compound  space group  case  theory  remark  result
rutile tin(IV) oxide  -  Ir substituting for Sn (Ir_Sn), total magnetic moment 2 μB for q = +1 and 1 μB for q = 0  HSE06  -  mass-weighted displacement ΔQ between charge states +1 and 0 1.16 amu^½ Å; maximum ionic displacement between the +1 and 0 charge states 0.05 angstrom
reaction SiN(CH3)2* + H* → HN(CH3)2* + Si* on Sc/Si-terminated ScSi(010) (axes c < a < b)  -  -  optB88-vdW//rev-vdW-DF2  not checked against measurements  ΔE of reaction with adsorbates at infinite separation -0.03 eV
Cl elimination from adsorbed SiH2Cl2 to adsorbed SiH2Cl on Si-terminated IrSi(011) (lattice axes b < a < c) carrying 7.6 preadsorbed Si/nm²  -  surface cell area 1.57 nm²  rev-vdW-DF2  this method missed its lab check on clean surfaces' barriers; the surface itself rearranges  transition-state energy relative to the separately adsorbed products 1.38 eV
zinc-blende gallium monoarsenide  F-43m, no. 216  vanadium substituting for Ga, charge 0, spin 1, about Td symmetry, nucleus: Ga with 4 As at 2.45 to 2.46 Å, 4.02 Å from the atom with the most spin, mean of 12 alike  PBEsol on HSE06 geometries  -  net unpaired spin inside the atomic Voronoi polyhedron 0.008 electrons
gaseous Sc(SH)3  -  name: tris(sulfanyl)scandium  binary-encounter-Bethe (BEB) theory on G0W0 levels//ωB97X-D3(BJ)  not checked against measurements  maximum of the total ionization cross section σ_ion(E) for electron collisions 16.7 Å²; electron energy at which the ionization cross section peaks 61 eV
gas-phase ligand exchange between SiHCl2CH3 and Al(CH3)3 to form SiHCl(CH3)2 and Al(CH3)2Cl  -  -  CCSD(T)//ωB97X-D3(BJ)  not checked against measurements  enthalpy of the singlet transition state relative to the separated reactants at 298 K 74.9 kJ mol⁻¹
bare (0001) face of beta-Si3N4  -  C atom (bonded to O and 2 Co, and to N of the surface) of intact adsorbed dicobalt hexacarbonyl tert-butylacetylene, surface coverage 0.67 nm⁻²  HSE06 ΔSCF on r2SCAN+rVV10 geometries  not checked against measurements; the surface is metastable, as it has a lower form; partly dissociated, with a bond stretched by over 18%; at best metastable, as a reacted form is lower; a bond of the surface opens; less sure, as electrons probably drifted into a level that the hole pulls down  core-level C 1s binding-energy shift (relative to C bonded to O and Co in gaseous CCTBA, a mean over 6 such atoms) -1.39 eV
ferroelectric o-phase (Pca21) Hf0.5Zr0.5O2 (001) layer between two grounded O-terminated RuO2 (100) contacts  -  8 cation planes thick, ordered alloy, rutile RuO2 strained to fit the film, abrupt single-domain model, polarization counted from cubic fluorite, with 1 O added for each outermost cation at its top interface, polarized toward the top interface, planes counted from the interface that the polarization points away from  r2SCAN+rVV10  not checked against measurements  mean QTAIM charge of the cations in cation plane 1 2.65 e; mean QTAIM charge of the cations in cation plane 2 2.66 e; mean QTAIM charge of the cations in cation plane 3 2.67 e; mean QTAIM charge of the cations in cation plane 4 2.67 e; mean QTAIM charge of the cations in cation plane 5 2.67 e; mean QTAIM charge of the cations in cation plane 6 2.67 e